compound & symmetry & case & method & remark & result \\
\hline
AlSc₂ & P6₃/mmc, no. 194 & point defect In_Al, x_In = 16.7% & DFT (LDA) & - & density of electronic states g(E) within roughly 0.4 eV on either side of the Fermi level 1.165 states/eV per atom \\
In₂ZnRh₂ (100) surface & P4/mbm, no. 127 & 6.5 Å slab & DFT-PBEsol & - & E_surf 1.86 J m⁻² \\
GaNiLa (112̄0) surface & P6₃/mmc, no. 194 & 4.3 Å slab & DFT-PBEsol & - & density of electronic states g(E) within roughly 0.2 eV on either side of the Fermi level 0.970 states/eV per atom \\
Ca2ScRh7P3 & I-4m2 & Ti substituting for Ca, 1 in 4 & DFT-r2SCAN & - & density of electronic states g(E) within roughly 0.4 eV on either side of the Fermi level 0.576 states/eV per atom \\
Mg6Cd15Sb2Te19 & Cm & close pair & r²SCAN+D3(BJ) & doubtful: it includes the strain energy of another functional's geometry & defect pairing energy (negative when pairing is favourable) -0.554 eV \\
wurtsalt ZrZnN₂ & P3m1, no. 156 & point defect Ge_N (6-fold site), 1 out of 18 & HISS & - & calculated largest Eg near the Fermi energy 1.295 eV; calculated energy of the lowest unoccupied state relative to the highest occupied state 1.295 eV; cell spin magnetic moment 1 μB; maximum spin magnetic moment on a single atom 0.279 μB \\
CuSiO3 & Pmma & - & PBEsol+SOC & not the ground state & maximum spin magnetic moment on a single atom 0.634 μB; largest magnitude of the atomic orbital moment μL 0.065 μB \\
Zr2V2MoIr & Cmcm & - & PET-OMAD-S (machine-learned potential) & - & E_f -0.40 eV/atom \\
PtNi2 & Cmcm & (010) surface, 11.0 Å film & DFT-r2SCAN & - & workfunction 5.26 eV \\
Sb₁₀Se₃ & R3̄m, no. 166 & point defect V_Sb⁰ (site 2 of 5), supercell size: 52 atoms & vdW-DF-cx & - & density of electronic states g(E) within roughly 0.4 eV on either side of the Fermi level 0.236 states/eV per atom \\
WSTe & F4̄3m, no. 216 & point defect Br_S, 1 out of 16 & r²SCAN+D3(BJ)-ATM & doubtful: the cells may differ in a second way, such as a distortion that only some of them made, so their differences needn't come from the stated change & density of electronic states g(E) within roughly 0.4 eV on either side of the Fermi level 0.607 states/eV per atom \\
Ga₂AuAgSe₄ & I4̄, no. 82 & point defect Na_Ag, 1 out of 5 & r²SCAN+D3(BJ) & - & substitution energy -1.83 eV \\
InHf₄N₃ & P6₃/mmc, no. 194 & point defect O_N (site 2 of 2), 1 out of 18 & SCAN+rVV10 & - & density of electronic states g(E) within roughly 0.4 eV on either side of the Fermi level 0.271 states/eV per atom \\
TiScBa₂O₆ & Fm3̄m, no. 225 & - & OFR2 & - & density of electronic states g(E) within roughly 0.4 eV on either side of the Fermi level 0.669 states/eV per atom; maximum spin magnetic moment on a single atom 0.000 μB \\
SnW₄S₁₀ & Cm, no. 8 & 2D form, 2 ML & PET-OMat-S+D3(BJ) (machine-learned potential) & - & energy of cleavage 0.49 J m⁻² \\
CuAu-type PtNi & - & point defect Ru_Ni, 1 out of 16 & MACE-MPA-0 (machine-learned potential) & - & substitution energy 0.42 eV \\
SnPt₂La₅ & Fmmm, no. 69 & point defect Y_La (3-fold site), 1 out of 20 & MACE-MPA-0 (machine-learned potential) & - & substitution energy 0.00 eV \\
La₆AsP₂Te₃ & P1̄, no. 2 & point defect V_Te⁰ (site 1 of 2), 36-atom supercell, referenced to the pure elements & DFT-PBEsol & - & E_form 3.95 eV \\
RuSrSi₂ & P2₁/m, no. 11 & - & DFT-PBEsol & - & average volume per atom 18.9 Å³/atom \\
GaAu₂Sb (110) surface & I4̄2d, no. 122 & 8.0 Å slab & HISS & - & density of electronic states g(E) within roughly 0.2 eV on either side of the Fermi level 0.369 states/eV per atom \\
Ni₄Pd (110) surface & I4/m, no. 87 & 4.0 Å slab & PBEsol+DMFT & - & long-time d-shell moment in the paramagnet (maximum over sites) 0.857 μB; maximum short-time (τ = 0) d-shell moment 1.038 μB; quasiparticle mass enhancement factor m*/mb 7.276 \\
HfTi2VN4 & P4mm & Mo substituting for Ti (site 1 of 2), 1 in 8 & DFT-r2SCAN & doubtful & substitution energy 3.28 eV \\
PdPtFe₄ & F4̄3m, no. 216 & - & DFT (LDA) & - & density of electronic states g(E) within roughly 0.4 eV on either side of the Fermi level 0.957 states/eV per atom; spin polarization near the Fermi level -4.90 %; maximum spin magnetic moment on a single atom 2.167 μB \\
Ta2N & P-31m & (10-11) surface, 6.7 Å film & PET-MAD-S 1.6 (machine-learned potential) & - & E_surf 3.15 J m⁻² \\
pyrite-type PbO₂ & Pa3̄, no. 205 & point defect Rh_Pb, 1 out of 8 & PET-OMat-S (machine-learned potential) & - & substitution energy 0.66 eV \\
PtMn₃ & Pm3̄m, no. 221 & point defect Ru_Mn, x_Ru = 16.7% & OFR2 & doubtful & density of electronic states g(E) within roughly 0.4 eV on either side of the Fermi level 0.913 states/eV per atom; spin polarization near the Fermi level 9.80 %; maximum spin magnetic moment on a single atom 3.114 μB \\
NiCo₂PdGe₂ (112̄0) surface & P3m1, no. 156 & 4.0 Å slab & SevenNet-0 (machine-learned potential) & - & E_surf 1.27 J m⁻² \\
Ir₄Mg (110) surface & I4/m, no. 87 & 17.2 Å slab & r²SCAN+rVV10 & - & E_surf 3.60 J m⁻² \\
CuNi5Sb2 & I4/mmm & - & DFT (LDA) & - & density of electronic states g(E) within roughly 0.4 eV on either side of the Fermi level 0.798 states/eV per atom \\
LaHS₂ (010) surface & P2₁/m, no. 11 & 13.2 Å slab & DFT-PBEsol & - & vertical distance between the film's topmost and bottommost nuclei 11.82 Å; shortest interatomic distance 1.359 Å \\
inverse trirutile V₂WO₆ (100) surface & - & 4.6 Å slab & HSE12s & doubtful: it includes the strain energy of another functional's geometry & E_surf 1.13 J m⁻² \\
Co₂Fe₂Ge (0001) surface & R3̄m, no. 166 & 8.2 Å slab & PBEsol+DMFT & - & long-time d-shell moment in the paramagnet (maximum over sites) 2.669 μB; maximum short-time (τ = 0) d-shell moment 2.813 μB \\